DFT results

| Crystal | Space group | Case | Theory | Remark | Result | measured |
|---|---|---|---|---|---|---|
| orthorhombic Mo2 Nb2 Si10 Ta1 | Fmmm, No. 69 | neutral Nb monovacancy, 45 atoms per supercell | r2SCAN | - | density of states within about 0.4 eV of the Fermi level 0.325 states/eV per atom | - |
| YAu2In | - | (11-20) film, about 9 Å thick (on the ordered crystal's own axes) | PBEsol | - | work function 4.15 eV | - |
| tetragonal Al5 Ga2 In1 N8 | P4̄m2, No. 115 | - | HSE06 | - | lattice constant a 6.332 Å; lattice constant c 4.464 Å | - |
| stannite-type Cu₂CoSnSe₄ | - | Pb at the Cu position, site fraction 1/8 | HSE12s | - | calculated widest gap near the Fermi level 0.286 eV; calculated gap between filled and empty levels 0.000 eV | - |
| tetragonal As2 Hf1 Ti2 Zr1 | I4mm, No. 107 | - | PBEsol | - | density of states within about 0.2 eV of the Fermi level 0.497 states/eV per atom; shear modulus (Hill average) 79.08 GPa; Young's modulus (Hill average) 202.1 GPa; elastic constant C11 220.6 GPa; elastic constant C12 134.4 GPa; elastic constant C13 92.20 GPa | - |
| monoclinic Cd1 In1 Li1 Se3 | Cm, No. 8 | (010) surface plane, slab thickness = 6.3 Å | MACE-MPA-0 (machine-learned potential) | - | surface energy 0.35 J/m2 | - |
| rock salt ScSe | - | Te at the Se position, site fraction 1/16 | HSE06 | - | density of states within about 0.4 eV of the Fermi level 0.512 states/eV per atom | - |
| rhombohedral N1 Pd1 Ti2 | R3̄m, No. 166 | - | r2SCAN | - | density of states within about 0.2 eV of the Fermi level 0.552 states/eV per atom; mean Fermi velocity 3.397 10⁵ m/s | - |
| triclinic Ba2 Sb3 Sn2 | P1̄, No. 2 | neutral Sb monovacancy (site 2 of 3), supercell size: 28 atoms, reference: pure elements | PBEsol | - | formation energy 0.54 eV | - |
| rhombohedral Ca1 S1 Se1 Y1 | R3m, No. 160 | (112̄0) surface plane, slab thickness = 5.9 Å | r2SCAN+rVV10 | - | surface energy 1.18 J/m2 | - |
| modified spinel Mg₂SiO₄ | - | Pt at the Si position, site fraction 1/8 | TM | doubtful: it includes the strain energy of another functional's geometry | substitution energy 10.56 eV | - |
| NaLiMnI4 | I-4 | - | r2SCAN+rVV10 | - | hole mass (harmonic mean over directions) 1.220 m_e; largest spin moment on one atom 4.548 μB | - |
| In5AlP4Sb2 | P1 | Sn substituting for In (site 1 of 5), 1 in 20 | SG4 | - | calculated gap between filled and empty levels 0.000 eV | - |
| Hf2 Se6 Ti1 | - | neutral Hf-on-Ti antisite defect in a sheet, 36 atoms per supercell | HISS | - | electron affinity 4.98 eV | - |
| Ca2 Cu1 Fe1 O3 S1 | - | (100) slab, approx. thickness 8 Å, Co instead of the outermost Fe | HSE12s | - | largest spin moment on one atom 4.113 μB | - |
| Ni2Si | Pmmn | (010) surface, 7.5 Å film | HSE06 | - | work function 4.96 eV | Ni2Si (Pnma): work function = 4.94 eV |
| monoclinic Li2 O3 Pb1 | C2/c, No. 15 | (010) surface plane, slab thickness = 13.9 Å | TASK | - | electron affinity 3.39 eV | - |
| triclinic In2 S2 Se1 Si1 | P1̄, No. 2 | freestanding sheet, 1-layer | r2SCAN+rVV10 | - | mean electron effective mass 0.65 m_e | - |
| tetragonal B1 Co1 Mg1 | P4/nmm, No. 129 | - | HSE06 | doubtful: it includes the strain energy of another functional's geometry | formation energy -0.03 eV/atom | - |
| cubic Al2 Ni1 Rh1 | Fm3̄m, No. 225 | (110) surface plane, slab thickness = 16.6 Å | HSE06 | doubtful: it includes the strain energy of another functional's geometry | surface energy 1.64 J/m2 | - |
| orthorhombic In6 Sc5 Ti1 | Immm, No. 71 | (001) surface plane, slab thickness = 6.6 Å | vdW-DF | - | net magnetic moment 0.21 μB/atom | - |
| monoclinic Hf1 O6 Sn1 Zn2 | P2₁/c, No. 14 | - | r2SCAN | - | mean distance from Hf to its 6 nearest neighbours 2.078 Å; mean distance from Sn to its 6 nearest neighbours 2.070 Å | - |
| orthorhombic Au2 Sb1 Sr2 | Immm, No. 71 | - | PET-OMat-S (machine-learned potential) | - | volume 28.4 Å³/atom | - |
| rhombohedral Mg1 Pb2 S5 Sn2 | R3m, No. 160 | (112̄0) surface plane, slab thickness = 8.0 Å | mBEEF | - | ionization energy 4.99 eV | - |